Simulation summary

At the MACE-MPA-0 (machine-learned potential) level, Ba3ZnO [Pm-3m, no. 221] (remark: without LO-TO splitting) shows a top zone-centre optical mode of 126 cm^-1. According to DFT (PBEsol), NbW2Si6 [C222, no. 21] has a cell volume per atom of 14 Å3/atom. According to hybrid DFT (HSE06), MgAgZn2 [P4/mmm] has an E_form of -0.1 eV per atom. According to DFT-LDA, rock salt magnesium selenide has a cell volume per atom of 20 Å3/atom.